When a N_{O} center (site 2 of 2) in orthorhombic lanthanum chromite (doped with 8.33% nitrogen) is calculated with RPBE (remark: not the ground state), the calculated electronic gap between occupied and empty levels is 0.000 eV. When the (110) HfFeSe surface [F-43m] (10.1 Å thick layer) is calculated with PBE (remark: doubtful: it includes the strain energy of another functional's geometry), the surface energy σ is 1.30 J/m2. We ran r²SCAN on Hf₃CrN₄ [P4/mmm] and found that its net spin moment is 0.37 μ_B/atom. When TaNb3N4O4 [Cm] is calculated with HSE06@PBE, the calculated band-gap energy is 3.01 eV.